compound; functional; remark; base-10 logarithm of the per-molecule reaction rate in s⁻¹ at 200 °C and p(co-reactant) = 100 Pa; base-10 logarithm of the per-molecule reaction rate in s⁻¹ at 300 °C and p(co-reactant) = 100 Pa; base-10 logarithm of the per-molecule reaction rate in s⁻¹ at 400 °C and p(co-reactant) = 100 Pa
gas-phase reaction FeCp2 + NH3 → FeCp(NH2) + CpH; transition-state theory on ωB97M(2)//PBE0-D3(BJ); "not checked against measurements; the saddle lies below the separated products; far from the other functionals; the products need a change of spin; the barrier from the reactants' complex may be much higher"; -34.1; -27.4; -22.7